Calculated properties

Calculations on SrNi$_2$Rh (R3m) with r²SCAN yield a mean Bader charge (Sr) of 1.37 e, a mean Bader charge (Ni) of -0.28 e and a mean Bader charge (Rh) of -0.82 e.

With r²SCAN+rVV10, we obtain for Cs$_2$BaPbBr$_6$ (P2$_1$/c) a mean Bader charge (Cs) of 0.85 e, a mean Bader charge (Ba) of 1.55 e, a mean Bader charge (Pb) of 1.22 e and a mean Bader charge (Br) of -0.75 e.

With r²SCAN, we obtain for CuZn2Ga (Pmmn) a mean Bader charge (Cu) of -0.22 e, a mean Bader charge (Zn) of 0.10 e and a mean Bader charge (Ga) of 0.03 e.

Calculations on CaGa2 (P63/mmc) with r²SCAN yield a mean Bader charge (Ca) of 1.33 e and a mean Bader charge (Ga) of -0.66 e.

Calculations on Na2AgPbF8 (Cmmm) with r²SCAN yield a mean Bader charge (Na) of 0.91 e, a mean Bader charge (Ag) of 1.28 e, a mean Bader charge (Pb) of 2.50 e and a mean Bader charge (F) of -0.70 e.

With r²SCAN, we obtain for PdGaCrO$_6$ (P4$_2$nm) a mean Bader charge (Pd) of 1.61 e, a mean Bader charge (Ga) of 2.05 e, a mean Bader charge (Cr) of 2.20 e and a mean Bader charge (O) of -0.98 e.

With r²SCAN, we obtain for Mo$_3$Ni (Cmmm) a mean Bader charge (Mo) of 0.14 e and a mean Bader charge (Ni) of -0.43 e.

Calculations on Sr$_2$Ni$_4$AlGe$_3$ (P$\bar{4}$m2) with r²SCAN yield a mean Bader charge (Sr) of 1.35 e, a mean Bader charge (Ni) of -0.69 e, a mean Bader charge (Al) of 1.37 e and a mean Bader charge (Ge) of -0.43 e.

With r²SCAN, we obtain for TaNbRhPt (Pmmm) a mean Bader charge (Ta) of 1.15 e, a mean Bader charge (Nb) of 1.07 e, a mean Bader charge (Rh) of -0.82 e and a mean Bader charge (Pt) of -1.40 e.

Calculations on Ca$_3$ZrZn$_4$ (P4/mmm) with r²SCAN yield a mean Bader charge (Ca) of 1.28 e, a mean Bader charge (Zr) of 1.15 e and a mean Bader charge (Zn) of -1.25 e.

With r²SCAN, we obtain for BaNb$_3$O$_7$N (Cm) a mean Bader charge (Ba) of 1.64 e, a mean Bader charge (Nb) of 2.76 e, a mean Bader charge (O) of -1.21 e and a mean Bader charge (N) of -1.45 e.

Calculations on Y$_3$MgIn$_4$Te$_8$ (R$\bar{3}$m) with r²SCAN+rVV10 yield a mean Bader charge (Y) of 1.82 e, a mean Bader charge (Mg) of 1.63 e, a mean Bader charge (In) of 0.59 e and a mean Bader charge (Te) of -1.18 e.

With r²SCAN, we obtain for La$_3$Pd$_4$Ga$_4$ (Immm) a mean Bader charge (La) of 1.56 e, a mean Bader charge (Pd) of -0.94 e and a mean Bader charge (Ga) of -0.23 e.

With r²SCAN+rVV10, we obtain for Rb$_3$K$_2$InI$_6$ (C2/m) a mean Bader charge (Rb) of 0.82 e, a mean Bader charge (K) of 0.83 e, a mean Bader charge (In) of 0.64 e and a mean Bader charge (I) of -0.79 e.

With r²SCAN, we obtain for Sm7VO4Se8 (Pbam) a mean Bader charge (Sm) of 2.00 e, a mean Bader charge (V) of 1.62 e, a mean Bader charge (O) of -1.37 e and a mean Bader charge (Se) of -1.26 e.

Calculations on NbFe$_2$Pt$_3$ (P4/mmm) with r²SCAN yield a mean Bader charge (Nb) of 1.16 e, a mean Bader charge (Fe) of 0.77 e and a mean Bader charge (Pt) of -0.90 e.